Pt₂ZrSn (P6₃/mmc) | r2SCAN meta-GGA | calculated density 13.27 g/cc | signed distance to the hull of all other phases (positive above) 122 meV per atom | E_coh 6.01 eV atom⁻¹ | DOS at E_F 0.67 per eV per atom
Cs₂MgH₄ (Pnma) | r2SCAN+rVV10 | heat of formation -0.35 eV atom⁻¹